CrTe7O16 (P1, no. 1) | r²SCAN | formation enthalpy: -1.18 eV/atom
KAlOS (Cmce, no. 64) | r²SCAN | formation enthalpy: -2.16 eV/atom
ThNiIrGa2 (P4/nmm, no. 129) | r²SCAN | formation enthalpy: -0.70 eV/atom
SrCaLa2Sb2Te2 (I4/mmm, no. 139) | r²SCAN | formation enthalpy: -1.72 eV/atom
sulvanite-type Cu3VTe4 | r²SCAN | formation enthalpy: -0.30 eV/atom
HgSe6S2 (P1, no. 1), ISPIN = 1 | r2SCAN+rVV10 | formation enthalpy: 0.06 eV/atom
Rh5IrAs3 (Amm2) | r²SCAN | formation enthalpy: -0.29 eV/atom
HgZn13Ga2Al2S16Cl8 (P-4, no. 81) | r2SCAN+rVV10 | formation enthalpy: -1.09 eV/atom
WMo2Ni3Pd3 (Pmmn, no. 59) | r²SCAN | formation enthalpy: -0.02 eV/atom
KLa2Au4 (I4/mmm, no. 139) | r²SCAN | formation enthalpy: -0.71 eV/atom
Pb7LaGdTh7Cl48 (P1, no. 1) | r2SCAN+rVV10 | formation enthalpy: -2.18 eV/atom
cubic perovskite RbNbO3 | r²SCAN | formation enthalpy: -2.68 eV/atom
Al4Si2C5 (P2_1/c, no. 14) | r²SCAN | formation enthalpy: -0.22 eV/atom
Y3IrGe2 (Cmcm) | r²SCAN | formation enthalpy: -0.94 eV/atom
Fe2CoSn3 (Cmmm, no. 65) | r²SCAN | formation enthalpy: 0.09 eV/atom
PbBiAl2O5F (P4/m) | r²SCAN | formation enthalpy: -2.41 eV/atom